Simulation summary

With RPBE at r²SCAN's lattice, we obtain for the (Ta_Hf–C_O) defect complex in baddeleyite-type HfO2 (charge +3, at a 3-fold site of O, C1 symmetry, local vibrational mode: the only one, mainly a stretch of Ta-C) (remark: its lab check passed, but had no case like this; the structure may be metastable in r2SCAN) a harmonic wavenumber of 909 cm-1. Calculations on the Σ5 (430)/(100)[001] asymmetric tilt grain boundary in rock-salt MgO with r²SCAN yield a shortest Mg-Mg distance of 2.86 Å, a shortest Mg-O distance of 1.94 Å and a shortest O-O distance of 2.86 Å. With r²SCAN + Landauer transport, we obtain for interstitial H at the Σ9(221)[1-10] STGB in CsCl-type NiAl (4.06 solute atoms per nm²) (remark: this method missed its lab check on pure metals' clean boundaries; a lower structure may exist; may not be converged) a specific resistance added to the clean boundary's of 0.020 fΩ m², a specific resistance of 1.14 fΩ m², a mean electron reflection probability of 54.7 % and a Landauer conductance per area of 0.4799 ×10¹⁵ S/m². With HISS, we obtain for F_O in amorphous In-Ga-Zn-O (In:Ga:Zn = 1:1:2) (at an O site originally bonded to Zn at 1.97 Å, In at 2.12 Å, In at 2.17 Å, In at 2.30 Å, Fermi level at the conduction band minimum, against ½F2 and ½O2) (remark: a learned potential made the glass; not checked against measurements; one site in one model; includes a lasting rearrangement of the glass) a formation energy (charge -1) of -0.39 eV. With B2GP-PLYP-D3(BJ)//ωB97X-D3(BJ), we obtain for the gas-phase dissociative electron attachment e⁻ + AlBr3(py) → AlBr2(py) + Br⁻ (py: pyridine) (remark: not checked against measurements) a thermochemical threshold energy at 0 K of 1.35 eV. With DD-RSH-CAM, we obtain for the point defect Cu_Hf in ordered Hf0.5Zr0.5O2 in P2_1 (an ordered alloy) (remark: less sure for a partly filled d or f shell; this method missed its lab check) a transition level above valence band (+1/-2) of 1.84 eV, a transition level below conduction band (+1/-2) of 4.90 eV, a transition level above valence band (-2/-3) of 5.41 eV and a transition level below conduction band (-2/-3) of 1.33 eV. Calculations on bond cleavage in SiH2Cl2* giving SiHCl2* + H* on Si-terminated C54-TiSi2(111) after preadsorption of 10.3 Cl atoms nm⁻² (1.36 nm² cell) with harmonic transition-state theory on RPBE//rev-vdW-DF2 (remark: the surface itself rearranges; the layer rearranges into a lower form than its reference; an adsorbed state may be short-lived; the layer has a lower arrangement that the search missed; counts from the reactant's rearranged layer; the top may be too high, as its layer is in a higher form than the reactant's; may include a further rebuilding of the surface; the reactant is unbound in this method, so this means little) yield a log10 of the forward rate constant in s⁻¹ (200 °C) of -12.8, a log10 of the forward rate constant in s⁻¹ (300 °C) of -8.5 and a log10 of the forward rate constant in s⁻¹ (400 °C) of -5.5. Calculations on Cl at the coincidence interface of Cu(111) with Al-terminated wurtzite AlN(0001) (one solute atom per 0.72 nm², matched at 13:9 surface cells, rotated by 13.9°, AlN strained by -2.2% and -2.2%) with r²SCAN (remark: not checked against measurements; an idealized interface, with no sites tried inside the AlN; the conductor would break within itself first) yield a free-surface segregation energy from a substitutional site in bulk Cu (negative if bound) (solute on the Cu fracture surface) of -3.80 eV. With LAK ΔSCF on r²SCAN geometries, we obtain for a Zn atom (neighbours O at 1.97, 2.05, 2.05 and 2.09 Å; H at 1.72 Å; nearest metal In at 2.91 Å; 1.72 Å from the defect) at interstitial H (charge -1; as H on metal; nearest metals Zn at 1.7 Å, In at 1.8 Å, Zn at 2.8 Å, In at 2.8 Å and Ga at 2.9 Å) in amorphous InGaZnO4 (remark: not checked against measurements; a learned potential made the glass; usually not the lowest form at this charge; without the cell's charged background, about 0.2 eV higher per unit of positive charge) a core-level Zn 2p binding-energy shift (relative to its element's mean in the defect-free film) of -0.16 eV. With RPBE//rev-vdW-DF2, we obtain for the PtSi (110) surface in Pnma (outer planes as cut: Pt2/Si/Si/Pt at depths of 0.0/0.6/1.0/1.5 Å, axes: 5.7 × 3.6 × 6.0 Å) (remark: not checked against measurements) a surface energy (at mid-range chemical potentials) of 1.25 J/m². Calculations on CHCHC adsorbed on Al-terminated γ-TiAl(110) with RPBE//rev-vdW-DF2 (remark: the same calculation in rev-vdW-DF2 missed its lab check) yield a formation energy (against CH4(g) and H2(g)) of 4.37 eV. With PBEsol ΔSCF on r²SCAN+rVV10 geometries, we obtain for an S atom (in C2H5S; bonded to C, and to 2 In of the surface) of the adsorbed product of the step OH* + EtSH → SEt* + H2O on hydroxylated (111) surface of bixbyite-type In2O3 with a bridging OH coverage of 3.4 nm⁻² (coverage 0.56 per nm²) (remark: not checked against measurements; the product may have lower forms) a core-level S 2p3/2 binding-energy shift (relative to S bonded to H and C in gaseous EtSH) of -2.96 eV. With DLPNO-CCSD(T)/CBS//B3LYP-D4 plus ωB97M-V/SMD solvation, we obtain for the aqueous cleavage of the P-O bond of PO(OH)2-OPO(OH)2 (a cluster model of phosphosilicate glass) by water (3 further explicit waters, in pure water, direct path with no adduct) (remark: this method missed its lab check; the change with temperature is unreliable) a log10 of the Eyring rate per bond in s⁻¹ (80 °C, in pure water) of -3.1 and a log10 of the Eyring rate per bond in s⁻¹ (160 °C, in pure water) of -0.2. With transition-state theory on optB88-vdW//r²SCAN+rVV10, we obtain for the reaction Hf(NMe2)4 → C8H23HfN4* + H* (by C-H scission; Hf(NMe2)4 = tetrakis(dimethylamido)hafnium) at a full inhibitor layer of trichloro(propyl)silane (bound by Si(nPr)Cl3 → SiC3H7* + 3 Cl*; 1.3 per nm²), less one molecule per cell, on clean W(110) surface (1.48 nm² cell, gas at 10 Pa) (remark: not checked against measurements; the inhibitors move aside, over an unknown barrier; with estimated vibrations) a log10 of the net rate per site in s⁻¹, ignoring competing reactions (150 °C) of 4.1, a log10 of the net rate per site in s⁻¹, ignoring competing reactions (250 °C) of 4.1 and a log10 of the net rate per site in s⁻¹, ignoring competing reactions (350 °C) of 4.0. Calculations on a C atom (in C5H15N2Si; bonded to 3 H and Si) of the adsorbed product of the step N-H* + SiMe2(NMe2)2 → N-SiMe(NMe2)2* + CH4 on β-Si3N4(0001) (6.0 NH2/nm², 6.0 NH/nm²) (coverage 0.67 per nm²) with r²SCAN on r²SCAN+rVV10 geometries (remark: the product may have lower forms) yield a Bader charge of C (ground state) of -0.76 e, a Bader charge of C (with the core hole, counting its charge) of -1.41 e and an adsorbate's gain of Bader electrons with the core hole (which overstates the charge transfer) of 0.11. With r²SCAN, we obtain for interstitial O paired with Al substituting for Rh in Rh in Fm-3m (108-site supercell, 3.22 Å apart, sharing 2 host neighbours, O beside 4 Rh) a shortest O-Rh distance of 1.91 Å. With r²SCAN, we obtain for Al–Sc co-doped polar o-phase Hf0.5Zr0.5O2 (Pca2_1) with Al on 6.25% and Sc on 6.25% of cation sites, compensated by vacancies on 3.12% of O sites (stress-free, one quasi-random Hf14Zr14Al2Sc2O62 cell, lowest unconstrained path found for polarization reversal in 32 formula units) (remark: not checked against measurements; a more distorted form of the stress-free polar phase is lower; its saddle is one of uniform reversal) a switching barrier of 44.2 meV per formula unit. Calculations on P on O's site in wurtzite BeO in P63mc (charge -1, no free-carrier scattering, 1e20 defects/cm³) with HSE06 (partly with r²SCAN force constants) + T-matrix and Boltzmann transport (remark: the same calculation in r2SCAN missed its lab check on dopants that give free carriers; the defect's scattering is probably a little low; the change in the bonds probably reaches beyond the atoms calculated) yield a lattice thermal conductivity at 300 K (perpendicular to c) of 181 W/(m K) and a lattice thermal conductivity at 300 K (along c) of 191 W/(m K). Calculations on an isolated pair of neutral Mg and Ba atoms (lowest electronic state found, spin-unrestricted) with scalar-relativistic Hartree-Fock (remark: unlike r2SCAN's) yield a net number of unpaired spins (2.8 Å apart) of 0.00, a net number of unpaired spins (3 Å apart) of 0.00 and a net number of unpaired spins (3.25 Å apart) of 0.00. Calculations on an O atom (in C4H15HfN2O3Si; bonded to Si and Hf; accepting an H bond from O) of the adsorbed product of the step Hf-O-H* + SiH(NMe2)3 → Hf-O-SiH(NMe2)2* + HNMe2 (earlier: HfCl4 binds at O-H and loses Cl as HCl, then H2O replaces the grafted group's Cl with OH, releasing HCl (three times)) on α-cristobalite SiO2(101) with 4.9 single silanols per nm² (coverage 0.61 per nm²) with HSE06 ΔSCF on r²SCAN+rVV10 geometries (remark: not checked against measurements; the product may have lower forms) yield a core-level O 1s binding-energy shift (relative to O bonded to 2 H in gaseous H2O) of -3.16 eV. With optB88-vdW//rev-vdW-DF2, we obtain for the reaction Mo((CH3)3CN)(N(CH3)2)2* → Mo((CH3)3CN)(N(CH3)2)* + N(CH3)2* on Si-terminated hexagonal MoSi2(10-11) (remark: the same calculation in rev-vdW-DF2 missed its lab check; only an estimate, as no saddle converged) an activation barrier from the adsorbed reactant of 0.35 eV. Calculations on the gas-phase ion-pair formation e⁻ + Ni(OMe)2 → Ni(OMe)⁻ + OCH3⁺ (rearranged) + e⁻ with r²SCAN-D4//ωB97X-D3(BJ) (remark: not checked against measurements; a ground state's spin is unsure) yield a thermochemical threshold energy at 0 K of 10.04 eV. With r²SCAN, we obtain for Ge (Fd-3m) with Ga on 0.781% of the Ge sites (3.4×10²⁰ cm⁻³) (periodic array of neutral dopants, at the undoped r2SCAN lattice) (remark: not checked against measurements) a calculated change in the band gap from the dopants' lattice strain alone of 0.000 eV. Calculations on nitrogen interstitial in an molybdenum(110)/amorphous Al2O3/molybdenum(110) stack (1.3 Å from the electrode's outer plane at interface 1, 8.9×10¹³ per cm²) with HSE (remark: one site in one model) yield a number of Bader electrons that the electrode gains from the defect of -1.03 and a Bader charge of the N atom of -1.96 e.